[r²SCAN] V12Cr2FeRu in No. 139: formation energy = -0.08 eV atom⁻¹